Calculated properties

r2SCAN run on Ni4Sb [I4/m] finished: bulk elastic modulus = 196 GPa
r2SCAN run on orthorhombic Dy3FeSi2 [#62] finished: bulk elastic modulus = 72 GPa
r2SCAN run on monoclinic SiSeS [#14] finished: bulk elastic modulus = 11 GPa
r2SCAN+rVV10 run on monoclinic ZrTa2Se6 [#12] finished: bulk elastic modulus = 41 GPa
r2SCAN run on hexagonal Eu2ZnGe3 [#194] finished: bulk elastic modulus = 55 GPa
r2SCAN+rVV10 run on monoclinic Ag2Al2SeS3 [#5] finished: bulk elastic modulus = 69 GPa
r2SCAN run on orthorhombic Ti3ZnO [#63] finished: bulk elastic modulus = 159 GPa
r2SCAN run on cubic DyThNi4 [#216] finished: bulk elastic modulus = 132 GPa
r2SCAN+U run on orthorhombic Co2Mn3O8 [#31] finished: bulk elastic modulus = 165 GPa
r2SCAN run on cubic Mn24Al5 [#217] finished: bulk elastic modulus = 74 GPa
r2SCAN+U run on monoclinic Cu2NiSiO5 [#15] finished: bulk elastic modulus = 109 GPa
r2SCAN+rVV10 run on tetragonal Ga2PbTe [#122] finished: bulk elastic modulus = 40 GPa
r2SCAN+rVV10 run on ScP5 [P21/m] finished: bulk elastic modulus = 75 GPa
r2SCAN run on Cs3SbH2 [P-1] finished: bulk elastic modulus = 10 GPa
r2SCAN+rVV10 run on monoclinic ScSb3Te6 [#11] finished: bulk elastic modulus = 29 GPa
r2SCAN run on Ti5ZnGa3 [P63/mcm] finished: bulk elastic modulus = 124 GPa